Computed values

Compound, Space group, System, Theory, Remark, Result
Ca2MgO3, Immm, "(001) surface, 4.9 Å film", GGA-PBEsol, -, electron affinity 1.61 eV
Sc2SbS, R-3m, "substitutional oxygen impurity at the sulfur site, 1-in-7 replacement", HSE, doubtful: it includes the strain energy of another functional's geometry, energy of substitution -0.15 eV
ScInS3, Cc, "substitutional chlorine impurity at the sulfur site (next to 2 In and 1 Sc), 1-in-18 replacement", rVV10, doubtful, total spin magnetic moment of the cell 0.118 μB; largest on-site spin moment 0.014 μB
CsKPdH4, I-4m2, "(100) surface, 12.1 Å film", HSE, -, calculated Eg^dir 3.847 eV
ordered W0.75Mo0.25S1.75Se0.25, Pm, "neutral tungsten-on-sulfur antisite defect (site 5 of 7), 24-atom host supercell", r2SCAN+rVV10, -, average outward breathing displacement of the defect's nearest neighbours -0.029 Å; max. displacement of host atoms 0.182 Å
Ir4Ni5, I4/mmm, "neutral nickel vacancy (next to 6 Ir and 6 Ni), 27-atom host supercell", r2SCAN+rVV10, -, electronic DOS in a window of about ±0.4 eV centered on the Fermi energy 1.338 states/eV per atom
MgZrPtAg(110) surface, F-43m, d_slab = 4.6 Å, GGA-PBEsol, -, vacuum work function 4.17 eV
Cu6BiO8, Fm-3m, "neutral copper vacancy, 30-atom host supercell", LDA, -, electronic DOS in a window of about ±0.4 eV centered on the Fermi energy 0.525 states/eV per atom
antiperovskite Co3CuN, -, -, GGA-PBEsol, -, unit-cell edge length a 3.680 Å
Zr4N4AtI3, Fmm2, -, PET-MAD-S 1.6+D3(BJ) (machine-learned potential), -, formation energy per atom -1.75 eV atom⁻¹
Ru2AlSi, P4/mmm, "(110) surface, 6.2 Å film", rVV10, doubtful, electronic DOS in a window of about ±0.2 eV centered on the Fermi energy 0.703 states/eV per atom
fergusonite YNbO4, -, "substitutional molybdenum impurity at the yttrium site, 1-in-4 replacement", HSE, doubtful: it includes the strain energy of another functional's geometry, energy of substitution 7.11 eV
Pb2AlBiO6, Fm-3m, -, GGA-PBEsol, -, volume per atom 12.7 Å³ per atom
ordered Ga1.5Al0.5Se0.5Te2.5, Cm, "substitutional arsenic impurity at the tellurium site (site 2 of 5), 1-in-15 replacement", r2SCAN+D4, -, energy of substitution 0.66 eV
ordered Hf1.5Zr0.5BiAs(11-20) surface, P3m1, d_slab = 3.9 Å, GGA-PBEsol, -, E_surf 1.08 J m⁻²
SrLu2O4, I4_1/amd, "substitutional chlorine impurity at the oxygen site, 1-in-16 replacement", r²SCAN, -, unit-cell edge length a 6.878 Å; length of lattice vector c 9.733 Å; mean distance between the dopant and its 4 nearest neighbours 2.763 Å; relative change in volume per atom 2.972 %
rock-salt YN, Fm-3m, "substitutional silver impurity at the yttrium site, 1-in-16 replacement", GGA-PBEsol, doubtful, total spin magnetic moment of the cell 0.206 μB; largest on-site spin moment 0.029 μB
SnZnSSe, -, "substitutional bromine impurity at the selenium site in a sheet, 11.1% Br doping", HSE, doubtful, total spin magnetic moment of the cell 1 μB
SrAc2S2H4, I4/mmm, -, GGA-PBEsol, -, formation energy per atom -1.27 eV atom⁻¹
In2GeSTe2(110) surface, I4mm, d_slab = 11.8 Å, GGA-PBEsol, doubtful, electronic DOS in a window of about ±0.2 eV centered on the Fermi energy 0.379 states/eV per atom
PdAu12Ag3, P4/mmm, "neutral silver vacancy (site 1 of 2), 32-atom simulation cell, with respect to the elemental phases", GGA-PBEsol, -, energy of formation 0.74 eV
Mg5Zn, R32, "substitutional mercury impurity at the zinc site, 1-in-8 replacement", r²SCAN, -, energy of substitution -0.53 eV
Cu6ZnGa, P-6m2, "substitutional palladium impurity at the copper site (site 1 of 2), 1-in-18 replacement", AM05, -, electronic DOS in a window of about ±0.4 eV centered on the Fermi energy 0.281 states/eV per atom
Hf4VC5, I4/mmm, "neutral vanadium-on-hafnium antisite defect (site 1 of 2), 50-atom simulation cell, with respect to the elemental phases", HSE, doubtful: it includes the strain energy of another functional's geometry, energy of formation 0.97 eV
Ag2SiTe3, Imm2, -, LDA, -, volume per atom 29.1 Å³ per atom
Ga2AlAsTe3, Cm, -, HSE, -, calculated energy band gap 0.81 eV
YScTa2O8, P2, -, GGA-PBEsol, -, volume per atom 12.1 Å³ per atom
MgBi2(001) surface, C2/m, d_slab = 8.6 Å, vdW-DF3-opt2, doubtful, electronic DOS in a window of about ±0.2 eV centered on the Fermi energy 0.459 states/eV per atom
Ru2PtGa3(110) surface, P4/mmm, d_slab = 8.6 Å, v2-sregTM, -, vacuum work function 4.93 eV
MnPtSe4, C2/m, "two-dimensional crystal, thickness of 2 layers", r2SCAN+rVV10, not the ground state, net magnetization 0.50 Bohr magnetons per atom
Cs2Rh2NiS4, Fmmm, "(110) surface, 5.1 Å film", HSE, doubtful, ionization energy 3.42 eV
ZnFePO5, P-1, -, GGA-PBEsol, -, largest on-site spin moment 3.514 μB